A sheet of MoTe2 [P-6m2] (1 layer) was studied in r2SCAN+rVV10, where its mean distance to the nearest neighbour equals 2.719 Å, its height between the outermost atoms equals 3.588 Å and its lattice constant a equals 3.539 Å.

Within optB88-vdW, CoMoNi₂Si₄W [No. 8] (remark: doubtful: it includes the strain energy of another functional's geometry) is found to have an energy of formation of -0.05 eV per atom.